Calculated properties

| Crystal | Symmetry | measured | Functional | Formation energy [eV per atom] |
|---|---|---|---|---|
| trigonal LiBa3Tc2O9 | P-3m1 | - | r²SCAN | -2.4 |
| hexagonal Hf2CBi | P6_3/mmc | - | r²SCAN | -0.7 |
| monoclinic NbF5 | C2/m | formation enthalpy = -1814 kJ/mol (MoF5 type) | r²SCAN+rVV10 | -3.4 |
| monoclinic Mn8Fe3N8 | C2/m | - | r²SCAN | -0.4 |
| monoclinic ordered Sr0.5Ca0.5Bi2 | Pm | - | r²SCAN+rVV10 | -0.7 |
| monoclinic Fr2KCu2Cl6 | C2/m | - | r²SCAN+rVV10 | -1.6 |
| triclinic K3NpMo2O10 | P-1 | - | r²SCAN+U | -2.4 |
| orthorhombic KCe2Se4 | Imma | - | r²SCAN+rVV10 | -1.9 |
| V6W5Al | Immm | - | r²SCAN | -0.1 |
| trigonal CmCu2P2 | P-3m1 | - | r²SCAN | -0.8 |
| monoclinic HgCdGe2O6 | C2/c | - | r²SCAN | -1.4 |
| tetragonal NaAgAl2S4 | I-42m | - | r²SCAN | -1.1 |
| Hf4VSn | C2/c | - | r²SCAN | -0.1 |
| monoclinic TlZnGaCl4 | P2_1/m | - | r²SCAN+rVV10 | -1.2 |
| orthorhombic Y2NiIn2Sn4 | Cmmm | - | r²SCAN | -0.5 |
| C10H18Cl4CoN2O2 | P-1 | - | r²SCAN+rVV10 | -0.4 |
| PdPt7Bi2As2 | I4/mmm | - | r²SCAN | -0.3 |
| triclinic CuSn(SO4)2 | P-1 | - | r²SCAN+U | -1.4 |
| trigonal Rb3Hg2F9 | P-3m1 | - | r²SCAN | -2.0 |
| monoclinic MnCo4Sn6 | Cm | - | r²SCAN | 0.1 |
| cubic ScZr7 | Fm-3m | - | r²SCAN | 0.1 |
| orthorhombic Pt5Cu6Zn | Immm | - | r²SCAN | -0.2 |
| rhombohedral Mn4SnSe8 | R-3m | - | r²SCAN | -0.7 |
| RhCuZn2 | P4/mmm | - | r²SCAN | -0.4 |
| NaOs2O2Br6 | Immm | - | r²SCAN+rVV10 | -0.8 |
| orthorhombic U4P3Se | Pmmm | - | r²SCAN | -1.4 |
| tetragonal Sr10CuFe4O20 | I4/m | - | r²SCAN+U | -2.4 |
| monoclinic Y2BeAlBO7 | P2_1 | - | r²SCAN | -3.4 |
| monoclinic FeBrO2 | P2/c | - | r²SCAN+U | -0.8 |
| tetragonal TiVPt2 | P4/mmm | - | r²SCAN | -0.8 |
| tetragonal ScSnTe | P4/nmm | - | r²SCAN+rVV10 | -0.9 |
| hexagonal La2Ni3Si | P6_3/mmc | - | r²SCAN | -0.5 |